With r2SCAN meta-GGA, we obtain for HfTaB4 in Immm (remark: metallic, and in good metals electrons carry most of the heat) a κ_el at room temperature from the Wiedemann–Franz relation of 100 W/(m K), a bulk/shear modulus ratio of 1.23, a P-wave velocity V_P of 7.11 km s⁻¹, a v_t of 4.44 km s⁻¹, a mean sound speed of 4.89 km s⁻¹, a Debye temperature of 689 K and a glass limit of κ_lat of 2.0 W/(m K).
Calculations on cubic Na₃AgIn₂ in Fd-3m with r2SCAN meta-GGA yield a wavelength at the reflectance minimum of 520 nm and a reflectivity at the bottom of the spectral dip of 54 %.
With r2SCAN meta-GGA, we obtain for orthorhombic Cu₂S in Imm2 a partial DOS of Cu 3d states at E_F per eV and Cu atom of 0.003 and a partial DOS of S 3p states at E_F per eV and S atom of 0.006.
With r2SCAN meta-GGA, we obtain for rhombohedral Mg₂Sc₃CrS₈ in R-3m a mean Bader charge on magnesium atoms of 1.68 e, a mean Bader charge on scandium atoms of 1.90 e, a mean Bader charge on chromium atoms of 1.46 e and a mean Bader charge on sulfur atoms of -1.31 e.
Calculations on rhombohedral MnSc₂TiO₆ in R3 with r2SCAN+U yield a valence-band hole effective mass within the ab plane of 18 mₑ.
Calculations on Ba2TbO3Cl in P4/nmm with HSE06 hybrid DFT (remark: 4f levels left out) yield a calculated band gap E_g of 4.78 eV.
With r2SCAN meta-GGA, we obtain for hexagonal Hf₄AlC₂Sb in P-6m2 a normalized first moment of the occupied Sb 5s projected density of states about E_F of -10.24 eV, a 5p orbital population per Sb atom (occupied states) of 3.4 and a normalized first moment of the occupied Sb 5p projected density of states about E_F of -3.96 eV.
With r2SCAN meta-GGA, we obtain for trigonal V₅S₆ in P-31c an avg. Bader vol. (V) of 10.0 Å3 and an avg. Bader vol. (S) of 21.6 Å3.
With r2SCAN+U, we obtain for rhombohedral NiCr₃O₆ in R3 a closest Cr–O contact distance of 1.90 Å and a closest Ni–O contact distance of 1.99 Å.
Calculations on monoclinic Ba₂GdCl₇ in P2₁/c with r2SCAN+rVV10 yield a single-crystal elastic constant C11 of 44.6 GPa, a single-crystal elastic constant C12 of 26.3 GPa, a single-crystal elastic constant C13 of 22.9 GPa, a single-crystal elastic constant C22 of 63.3 GPa, a single-crystal elastic constant C23 of 32.3 GPa and a single-crystal elastic constant C33 of 62.1 GPa.
Calculations on Co3Ni2Pt2 in C2/m with r2SCAN meta-GGA yield a single-crystal elastic constant C46 of 4.6 GPa.
Calculations on monoclinic KScGe₂O₆ in C2/c with r2SCAN shifted to the HSE06 gap yield a direct absorption edge (α = 1 μm⁻¹) of 5.94 eV, a calculated blueshift of the absorption onset from the bandgap of 0.33 eV, a direct absorption edge (α = 10 μm⁻¹) of 6.51 eV, an absorption coefficient at 589 nm from direct transitions of 0.00 per μm and a η_max of an ideal 0.5 μm thick solar cell (direct transitions only) of 0.0 %.
With r2SCAN meta-GGA, we obtain for tetragonal LaPd₂SbAs in P4/nmm a plasma frequency of 3.77 eV, a v_F,rms of 6.37 ×10⁵ m/s, a ρ·λ of 22.5 ×10⁻¹⁶ Ω m², a minimum plasma frequency of 2.40 eV, a largest intraband plasma frequency of 4.29 eV and a ρλ along the most favorable axis of 17.3 ×10⁻¹⁶ Ω m².
With r2SCAN meta-GGA, we obtain for tetragonal YNb₂Si₂ in I4/mmm a principal component of the electric field gradient at the silicon site of 1.03 ×10²¹ V/m² and an asymmetry parameter η of the Si EFG tensor of 0.00.
With r2SCAN meta-GGA, we obtain for tetragonal Sc₂AlSnC in P4/mmm a lightness in the CIE L*a*b* color space of 75, an a* value of 3, a CIE b* of 2 and a chroma (C*_ab) of 3.
With r2SCAN meta-GGA, we obtain for cubic MnFeIrAl in F-43m a N(E_F) with SOC of 0.45 per eV per atom and an E_coh with spin-orbit coupling of 4.90 eV/atom.
Calculations on C15H9F5N2O in P-1 with HSE06 hybrid DFT yield a calculated band gap E_g of 2.86 eV.
Calculations on Zr2PtGa8 in P4/mmm with r2SCAN meta-GGA yield a N(E_F) with SOC of 0.31 per eV per atom.
With r2SCAN+rVV10, we obtain for monoclinic LiTlNpBr₅ in C2/c an effective mass of holes at 2° to the c-axis of 3.1 mₑ, an effective mass of holes at 2° to the bc-plane normal of 32 mₑ and a b-axis hole effective mass of 46 mₑ.
Calculations on rhombohedral Ta₃V₃Ir₂ in R32 with r2SCAN meta-GGA yield a principal component of the electric field gradient at the tantalum site of 16.7 ×10²¹ V/m², an asymmetry parameter η of the Ta EFG tensor of 0.01, a size of the Ta NMR quadrupolar coupling C_Q of 1280 MHz, a highest NQR transition frequency for Ta of 274 MHz, a principal component of the electric field gradient at the vanadium site of -0.81 ×10²¹ V/m² and an asymmetry parameter η of the V EFG tensor of 0.10.
Calculations on Ca2In4Bi3 in C2/m with r2SCAN+rVV10 yield a mean Bader charge on calcium atoms of 1.35 e, a mean Bader charge on indium atoms of -0.14 e and a mean Bader charge on bismuth atoms of -0.71 e.
Calculations on trigonal La₂PdPt₃Ga₂ in P3m1 with r2SCAN meta-GGA yield an absorptive part of the interband relative permittivity at 0.5 eV of 95, an absorptive part of the interband relative permittivity at 0.75 eV of 49, an absorptive part of the interband relative permittivity at 1 eV of 32, an absorptive part of the interband relative permittivity at 1.25 eV of 20, an absorptive part of the interband relative permittivity at 1.5 eV of 12 and an absorptive part of the interband relative permittivity at 2 eV of 8.5.
With r2SCAN meta-GGA, we obtain for Hg4OF6 in P63mc a calculated lowest direct bandgap including spin-orbit interaction of 0.51 eV.
With r2SCAN meta-GGA, we obtain for trigonal V₃Cr₈Al in P3m1 an interband ε_2 averaged over 800–2500 nm of 55.
Calculations on monoclinic InVO₂ in C2/m with r2SCAN+U yield a rigidity modulus of 65.2 GPa, an E of 169 GPa, a Poisson's ratio σ of 0.30, a density of 6.32 g/cm3, a bulk modulus (K) of 135 GPa and a universal anisotropic index of 1.1.
With r2SCAN meta-GGA, we obtain for tetragonal V₅Ru₄Ir in P4/mmm a V/N of 13.6 Å3/atom.
Calculations on tetragonal Ba₂Ag₃InGe₄ in P-4m2 with r2SCAN meta-GGA yield a closest Ag–Ge contact distance of 2.66 Å, a closest In–Ge contact distance of 2.79 Å and a closest Ba–Ge contact distance of 3.50 Å.
Calculations on V6MnSi in Pm-3 with r2SCAN meta-GGA yield a principal component of the electric field gradient at the vanadium site of -3.59 ×10²¹ V/m², an asymmetry parameter η of the V EFG tensor of 0.96, a size of the V NMR quadrupolar coupling C_Q of 4.51 MHz, a highest NQR transition frequency for V of 0.871 MHz, a principal component of the electric field gradient at the manganese site of 0.00 ×10²¹ V/m² and a principal component of the electric field gradient at the silicon site of 0.00 ×10²¹ V/m².
Calculations on triclinic Cs(H₂SeO₃)(HSeO₃) in P1 with r2SCAN meta-GGA yield a distance to the convex hull of 0.0 meV per atom, a cohesive energy of 3.58 eV/atom and a density of 3.76 g/cm3.
With r2SCAN meta-GGA, we obtain for BaSr3Si2 in Pmc21 a calculated smallest valence-to-conduction band separation at the same k-point of 0.34 eV.
Measurements on Fe2O3 (α, corundum, R-3c) find an ordered moment of 5 μB (for Fe, approximate, neutron diffraction). With HSE06 hybrid DFT, we obtain for Rh2O3(II)-type Fe₂O₃ in Pbcn a maximum absolute site-projected moment within Fe spheres of 3.96 μ_B.
Calculations on triclinic NaCrF₆ in P-1 with HSE06 hybrid DFT yield a maximum absolute site-projected moment within Cr spheres of 0.85 μ_B.